First-principles data

When AgSnGaF6 in P3 (-1.5% biaxial strain in the (0001) plane) is calculated with rev-vdW-DF2, the cell volume per atom is 13.5 Å3/atom. When Ca3In3Si2TaO14 in P321, no. 150 (at the lattice parameters of Ca3Ga3Si2TaO14) is calculated with r²SCAN, the electron band mass is 0.56 m₀. When Sc3CoIn2 in P4/mmm (at 10 GPa) is calculated with WC, the D(E) averaged from about 0.2 eV below to about 0.2 eV above EF is 0.547 states/eV per atom. When Al8Ir in I4/mmm, no. 139 is calculated with r²SCAN, the mass density is 4.960 g/cm3, the average nearest-neighbor distance ⟨dNN⟩ is 2.706 Å, the lattice parameter a is 8.352 Å, the c is 3.916 Å and the average Al-site bond length (12 nearest neighbors) is 2.787 Å. We ran r²SCAN on HfIn2MgO6 in R-3, no. 148 (-1.5% strain along the [1-100] axis, no transverse cell relaxation) (remark: doubtful) and found that its harmonic mean of the directional hole effective masses is 1.605 m₀. When PtSnTiS6 in P3m1, no. 156 (at the lattice parameters of ZrSnPtS6) is calculated with rev-vdW-DF2 (remark: doubtful: the gap is so narrow that the bands may be inverted), the harmonic mean of the directional hole effective masses is 1.301 m₀. When Ag8ZrHf in C2/m, no. 12 is calculated with GGA-PBEsol (remark: without LO-TO splitting), the top zone-centre optical mode is 215 cm⁻¹. When Mg5SSeTe3 in R3m, no. 160 is calculated with PET-MAD-S 1.6 (machine-learned potential), the C44 is 12.85 GPa, the Poisson's ratio (Hill) is 0.333, the polycrystalline longitudinal sound velocity is 4.216 km s⁻¹, the shear sound speed (polycrystalline) is 2.108 km s⁻¹ and the Debye temperature ΘD from the average sound velocity is 227.2 K.